First-principles data

## A-type La2O3, V_O-V_O associate, charge -2, spin 1, on the O site with 6 La at a mean 2.73 Å and the O site with 4 La at a mean 2.39 Å, about Cs symmetry, nucleus: La with 7 O at 2.32 to 2.74 Å, 6.64 Å from the atom with the most spin, mean of 2 alike
r2SCAN on HSE06 geometries results
remark: hardly checked against measurements for such a metal; the orbital term is left out, and may be large; the isotropic part lacks core polarization
A_iso(¹³⁹La): 9.10 MHz
axial component T of the ¹³⁹La A-tensor (A∥ = a_iso + 2T): -0.17 MHz

## HfZrO4 (Pc), La on Zr's site, polar orthorhombic phase, Hf and Zr in alternate (001) planes, charge +1, spin 1, about C1 symmetry, nucleus: La with 8 O at 2.29 to 3.00 Å, part of the defect, 4.72 Å from the atom with the most spin
DD-PBE0 on HSE06 geometries results
remark: a lower, rearranged state exists; the defect's images may have set the spin's place; the isotropic part lacks core polarization
A_iso(¹³⁹La): 65.1 MHz
axial component T of the ¹³⁹La A-tensor (A∥ = a_iso + 2T): 22.0 MHz